Formula & Space group & Case & Theory & Remark & Result \\
\hline
platinum & Fm3̄m & C–vacancy complex, C coordinated by 5 Pt & PBEsol on rescaled r²SCAN geometries & not checked against measurements; run without spin, though r2SCAN would give the crystal moments & E_b of interstitial C to the vacancy (no ZPE, E_b > 0 for attraction) 0.40 eV; trapping energy of interstitial carbon at the vacancy (positive if trapping is favourable, including r2SCAN zero-point energy) 0.42 eV \\
gas-phase reaction CoBr(CO)₃⁻ → Co(CO)₃ + Br⁻ & - & - & ωB97M-V//ωB97X-D3(BJ) & not checked against measurements & reaction energy for dissociation at 0 K 1.58 eV \\
the gas-phase oxidative addition Ir(C2H4)Cp + NH3 → IrH(C2H4)(NH2)Cp & - & - & PW6B95-D3(BJ)//ωB97X-D3(BJ) & the same calculation in ωB97M-V missed its lab check on activation energies & enthalpy of activation at 298 K (singlet pathway, from separated reactants) 0.8 kJ mol⁻¹ \\
bare C54-TiSi₂(001) substrate against an amorphous HfO₂ substrate with 6.7 × 10¹⁴ OH/cm² & - & initial uptake of tetrakis(dimethylamido)hafnium after the inhibitor (dimethylamino)trimethylsilane (100 Pa; a full layer wherever it stays), under 10 Pa of precursor & transition-state theory on optB88-vdW//r²SCAN+rVV10 (no better than guessing on published processes) & r2SCAN+rVV10 missed its lab check on sticking probabilities; first steps on ideal surfaces, not a film's selectivity; one patch of a glass that a learned potential made; the limits are for a further step that takes 1 s or no time; the slab has a lower form; this approach missed its lab check on selectivity; uptake on HfO2 is rough; uptake on TiSi2(001) is rough & log₁₀ of uptake rate on TiSi₂(001) over HfO₂ (lower limit, 150 °C) -12.5; log₁₀ of uptake rate on TiSi₂(001) over HfO₂ (lower limit, 250 °C) -10.1; upper end of the estimated range of log10 of the TiSi₂(001)-to-HfO₂ uptake rate ratio at 150 °C 0.4; upper end of the estimated range of log10 of the TiSi₂(001)-to-HfO₂ uptake rate ratio at 250 °C 0.1 \\
substitutional Si on the Hf site in the Mo(110)/m-HfO₂(010)/Mo(110) metal–insulator–metal stack & - & distance to the outermost electrode plane 2.9 Å, interface 1, neighbours: 1 Mo, 5 O, sheet density 9.4×10¹³ cm⁻² & LAK & one site in one model; includes another atom's leaving its site & Bader electrons gained by the electrode from the defect -0.89; Bader partial charge of Si 1.95 e \\
ordinary near-interfacial Si-Si bond in atomistic model 3 of SiO₂ on a Si(001) substrate & - & 1.6 Å into the Si from interface 1, total charge 0, reaction: Si-Si + H2 → Si-H + H-Si & HSE06 + transition-state theory with a kT/h prefactor & one path at one site in one model; the reactants have a lower arrangement; not checked against measurements & lg(k_f/s⁻¹), ZPE-corrected, at 125 °C -7.8; lg(k_f/s⁻¹), ZPE-corrected, at 400 °C 0.9 \\
Ti_Al at the 180° (112̄0) domain wall in wurtzite AlN & - & defect in the +1 charge state, armchair inversion domain wall, 1 defect/107 Å² of wall & r²SCAN on r²SCAN+rVV10 geometries & not checked against measurements; uncorrected for its images' field, which can attract the wall & binding energy of the defect to the domain wall, positive for attraction 0.073 eV; absolute value of the defect energy difference between the two domains 0.000 eV \\
oxygen interstitial defect in a-Ga-Zn-O, Ga/Zn = 2/1 & - & at a site where it rests at charge 0 as a peroxide ion, with O bonded to Ga at 1.92 Å, Zn at 1.96 Å, and O bonded to Ga at 1.87 Å, Fermi level at the conduction band minimum, against ½O2 & HSE06 (relaxed in HSE06) & a learned potential made the glass; not checked against measurements, and a related check on crystals missed; one site in one model & ΔE_f (charge 0) 1.26 eV; ΔE_f (charge -2) -2.46 eV \\